DFT-HSE06 predicts that a ruthenium-for-silicon substitution in chalcopyrite MgSiP2 (substitution level 1/10) has a substitutional energy of 1.3 eV. OFR2 gives PtZn7 [Fm-3m] a density of electronic states g(E) within roughly 0.4 eV on either side of the Fermi level of 0.250 states/eV per atom. DFT-r2SCAN gives SnGe5Si2 [P3m1] a density of electronic states g(E) within roughly 0.4 eV on either side of the Fermi level of 0.098 states/eV per atom. DFT-r2SCAN gives SrAgBiSe3(010) [P21/m] (d_slab = 10.4 Å) an IP of 5.6 eV.